a-InGaZnO₄ at a low density of 5.53 g/cm³, O atom (neighbours Ga at 1.78 Å (which has 4 O), In at 1.98 Å (4 O); 3.89 Å from the defect) at an O vacancy (charge +2; the missing O was bonded to 3 In and 1 Zn; nearest metals In at 2.2 Å, In at 2.4 Å, In at 2.8 Å, In at 3.3 Å and Zn at 3.5 Å) by LAK on r2SCAN geometries (remark: such values missed their lab check; a learned potential made the glass; includes a lasting rearrangement of the glass) -> quadrupole coupling C_Q of ¹⁷O -5.20 MHz, field-gradient asymmetry η 0.73